Computed values

compound & symmetry & case & method & remark & result \\
\hline
ruthenium metal & P6$_3$/mmc, hexagonal & interstitial H-H pair, supercell size: 96 sites & r2SCAN meta-GGA & - & H–H interatomic distance (most energetically favourable geometry identified) 4.25 Å \\
one Sc atom on free-standing graphene with a divacancy whose 4 rim atoms are replaced by O & - & where it lands & r²SCAN+rVV10 & - & net Bader charge of Sc 1.92 e; minimum Sc–O separation 1.92 Å; minimum Sc–C separation 2.24 Å \\
HF adsorbed on bare IrO2(110) & - & coverage 0.83 per nm², reacted: split into F (on Ir) and H (on O), 1 F-H bond opened & rev-vdW-DF2 & the same calculation in r2SCAN+rVV10 missed its lab check; the thin slab distorts & E$_{ads}$ for reactive adsorption from the gas phase (negative if exothermic) -2.07 eV \\
CuAu-I ordered InGaAs2 & P-4m2 & As on In's site, In and Ga in alternate (001) planes (the real alloy is mostly random), charge +2, atom: As with 4 As at 2.50 Å, part of the defect & r2SCAN meta-GGA & - & net Bader charge on As in the ground state 0.07 e \\
hydroxylated α-cristobalite SiO$_2$(101) with 4.9 single silanols per nm² & - & reaction O-Si(SiCl3)Cl2* + H → O-Si(SiCl3)Cl* + HCl (ligand's removal by a hydrogen atom; following O-H* + Si2Cl6 → O-Si(SiCl3)Cl2* + HCl; the grafted Si is bonded to one O of the surface; SiCl3 = trichlorosilyl), in-plane supercell area 1.63 nm² & ωB97M-V//r²SCAN+rVV10 & not checked against measurements & E$_{ads}$ of the unreacted molecule (negative = bound) 0.04 eV; energy of reaction between isolated reactants and isolated products 0.32 eV; E(adsorbed products) − E(separated reactants), before desorption 0.00 eV; energy required to desorb the gaseous product 0.32 eV \\
amorphous InGaZnO4 & - & O atom (bonded to 2 Ga and 1 Zn; 3.84 Å from the defect) at an O vacancy (charge +2; the missing O was bonded to 1 In, 2 Ga and 1 Zn; nearest metals Ga at 2.2 Å, Ga at 2.2 Å, In at 2.3 Å, Zn at 2.7 Å and In at 3.3 Å) & LAK on r²SCAN geometries & such values missed their lab check; a learned potential made the glass & NQCC C_Q for ¹⁷O 5.05 MHz \\
P42/nmc-phase ZrO$_2$ whose cation sites are 3.12% Al and whose anion sites are 1.56% F & - & relaxed lattice parameters and positions (zero stress), one Zr$_{31}$AlO$_{63}$F SQS, no configurational averaging & HSE06 on r²SCAN+rVV10 geometries & not checked against measurements & calculated band gap (counting any defect levels) 5.72 eV \\
the reaction C2H4* → CH2CH* + H* on Mo(110) precovered with 8.0 O per nm² & - & 1.12 nm² cell & optB88-vdW//rev-vdW-DF2 & the same calculation in rev-vdW-DF2 missed its lab check on clean surfaces' barriers; the layer rearranges into a higher form than its reference, and a lower one may exist & activation energy (E$_a$) relative to the adsorbed reactant state 0.83 eV; E$_a$,rev (from separately adsorbed products) 0.63 eV; TS energy shift, covered minus clean surface, gas-referenced 0.85 eV \\
monoclinic hafnium dioxide & - & barium-hydrogen pair (Ba$_{\mathrm{Hf}}$–H$_{\mathrm{i}}$), charge -1, C1 symmetry, local vibrational mode: the 2nd highest of 2, a bend or wag of H across its bond to O & PBEsol at r²SCAN's lattice & - & ω$_{harm}$ 916 cm^-1 \\
Ge–H bond rupture by H2O attack on the Ge model cluster GeH(GeH$_3$)F–H in liquid water & - & associative pathway in pure water, 3 extra explicit H2O & ωB97M-V/SMD//B3LYP-D4 & this method missed its lab check & electronic energy of the reactant complex relative to the isolated reactants -25.2 kJ mol⁻¹; electronic energy of the intermediate adduct with respect to the isolated reactants -28.5 kJ mol⁻¹; electronic energy of the second transition state relative to the separated reactants (Ge-H breaks and 4 H transfers) 101.1 kJ/mol; electronic energy of the product complex relative to the isolated reactants -22.8 kJ mol⁻¹ \\
the gas-phase dissociative ionization e⁻ + CoEt(CO)3 → Co(CO)3⁺ + C2H5 + 2 e⁻ & - & - & PBE0-D3(BJ)//ωB97X-D3(BJ) & not checked against measurements; the double hybrid and the other functionals disagree & 0 K thermochemical threshold energy 8.86 eV \\
clean tungsten (110) surface & - & reaction HfCl4 → HfCl3* + Cl* at a full inhibitor layer of benzotriazole (bound by benzotriazole → C6H5N3*; 2.0 per nm²), less one molecule per cell,, in-plane cell area 1.48 nm² & r²SCAN+rVV10 & - & atoms-in-molecules (AIM) charge of the reacting W atom at the transition state 0.06 e; atoms-in-molecules (AIM) charge of the reacting Hf atom at the transition state 1.82 e; atoms-in-molecules (AIM) charge of the reacting Cl atom at the transition state -0.66 e \\
N on O's site in amorphous In-Ga-Zn oxide (In:Ga:Zn = 1:1:4) & - & Fermi level at the conduction band minimum, against ½N2 and ½O2 & HISS & a learned potential made the glass; not checked against measurements, and a related check on crystals missed & formation energy standard deviation among defect sites, charge +1 0.46 eV; formation energy standard deviation among defect sites, charge -1 0.38 eV \\
MgPd$_2$ & Pnma, orthorhombic & r²SCAN meta-GGA geometry, axes labelled c, a, b from longest to shortest & HSE06 + Boltzmann transport with a constant mean free path & not checked against measurements & [ρ(B) − ρ(0)]/ρ(0) (orbital, B ⊥ J, mean of three axes, Bλ = 100 T nm) 2.9 %; [ρ(B) − ρ(0)]/ρ(0) (orbital, B ⊥ J, mean of three axes, Bλ = 1000 T nm) 55 %; orbital contribution to the longitudinal magnetoresistance at Bλ = 100 T nm, averaged over x, y and z 1.2 %; orbital contribution to the longitudinal magnetoresistance at Bλ = 1000 T nm, averaged over x, y and z 16 % \\
asymmetric 48.6° grain boundary (2 -5 0)/(-14 -1 8) (Σ87) in fcc Ir & - & - & LAK + Landauer transport & the same calculation in r2SCAN missed its lab check & resistance-area product 0.663 fΩ m²; mean probability of electron backscattering into the (2 $\bar{5}$ 0) grain for incidence from that grain 57.3 %; mean probability of electron backscattering into the ($\bar{1}$4 $\bar{1}$ 8) grain for incidence from that grain 57.1 %; G/A (Landauer) 0.8630 ×10¹⁵ S/m² \\
the gas-phase reaction Ge(NEtMe)2 → GeH(NEtMe) + MeN=CHMe & - & - & CCSD(T)//PBE0-D3(BJ) & not checked against measurements & enthalpy change of the reaction at 298 K 120.6 kJ mol⁻¹ \\
gas-phase reaction Nb(OtBu)5 + H2O → Nb(OH)(OtBu)4 + tBuOH & - & - & PBE0-D3(BJ) & not checked against measurements & enthalpy change of the reaction at 298 K 2.3 kJ mol⁻¹; ΔrS(298 K, 1 bar) 41 J/(mol K) \\
single gas-phase pair of neutral Sc and Pb atoms & - & lowest electronic state found, relative to the separated-atom limit & scalar-relativistic Hartree-Fock & not checked against measurements; lacks spin-orbit coupling, which matters here & pair interaction energy at an interatomic distance of 1 Å 197.3 eV; pair interaction energy at an interatomic distance of 1.1 Å 134.2 eV; pair interaction energy at an interatomic distance of 1.2 Å 92.93 eV; pair interaction energy at an interatomic distance of 1.3 Å 64.91 eV; pair interaction energy at an interatomic distance of 1.4 Å 45.48 eV; pair interaction energy at an interatomic distance of 1.5 Å 32.07 eV \\
aqueous cleavage of the Si-H bond of Si(SiH3)(CH3)(OH)-H (a cluster model of silicon with carbon) by HF & - & plus 3 explicit H2O, etchant conc. 1 M, proceeding associatively & r²SCAN-D4/SMD//B3LYP-D4 & this method missed its lab check; the change with temperature is unreliable & log10 of the pseudo-first-order Eyring rate constant per bond in s⁻¹ at 80 °C and 1 mol/L etchant 2.1 \\
H$_2$O_ads → OH_ads + H_ads on silicon-terminated tetragonal MoSi$_2$(112) & - & - & rev-vdW-DF2 & - & transition-state O–H bond length for the bond being broken 1.27 Å; imaginary frequency of the transition state (magnitude, rigid slab) 1214 cm^-1; q$_{Bader}$(ads) at the TS -0.45 e; ΔE$_{ZPE}$‡ for the forward reaction -0.16 eV \\
H-covered Si(001)-2×1, strained by −3.0% in its plane & - & reaction H* + H* → H2(g) (recombinative desorption) with one atom from each of two neighbouring top atoms that aren't dimerised (SiH-H and SiH-H), 2.22 nm² cell & HSE06-D3(BJ)//r²SCAN+rVV10 & r2SCAN+rVV10 missed its lab check on barriers; a lower path may exist & ΔE‡ 2.61 eV; E$_a$,rev (from adsorbed products) 2.51 eV \\
clean TiN (100) facet & - & reaction InCp → In* + C5H5* (InCp = (cyclopentadienyl)indium), 1.16 nm² slab cell, gas phase at 10 Pa & transition-state theory on optB88-vdW//r²SCAN+rVV10 & r2SCAN+rVV10 missed its lab check on sticking probabilities; a lower path may exist; its electronic state is in doubt; the product can fall back, so it assumes a further step that takes 1 s & log10 of the net rate per site in s⁻¹ at 150 °C, ignoring competing reactions 0.8; log10 of the net rate per site in s⁻¹ at 250 °C, ignoring competing reactions -1.7; log10 of the net rate per site in s⁻¹ at 350 °C, ignoring competing reactions -3.4; log10 of the net rate per site in s⁻¹ at 450 °C, ignoring competing reactions -4.5 \\
diamond (carbon) & - & substitutional arsenic (As$_{\mathrm{C}}$), charge 0, spin 1/2, about C3v symmetry, nucleus: C with 4 C at 1.54 Å, 4.64 Å from the atom with the most spin, mean of 3 alike & r²SCAN on HSE06 geometries & the cell is far too small for this state; in a test radical the isotropic part was over 25% off the all-electron value & carbon-13 contact hyperfine coupling 32.4 MHz; dipolar part of the ¹³C hyperfine interaction, (A∥ − A$_{iso}$)/2 0.28 MHz \\
wurtzite AlN with In on 4.17% of the cation sites & - & stress-free, one quasi-random Al46In2N48 cell, uniform polarization reversal through the layered hexagonal structure & r2SCAN meta-GGA & not checked against measurements & polarisation switching barrier 258.4 meV per formula unit; E$_{reversed}$ − E$_{initial}$ (dopants fixed in place) 0.0 meV per formula unit; P$_s$ = ΔP/2 along the c axis 133.6 μC/cm2 \\